Computed values

- ordered WTe0.25S1.75 [Pm, #6]: MS-PBEl (remark: doubtful: it includes the strain energy of another functional's geometry) energy of mixing from WTe2 and WS2 in the Pmn21 structure -12.28 meV/atom
- ordered WTe0.75S1.25 [Pm, #6]: DFT (LDA) (remark: doubtful: it includes the strain energy of another functional's geometry) energy of mixing from WTe2 and WS2 in the Pmn21 structure -17.05 meV/atom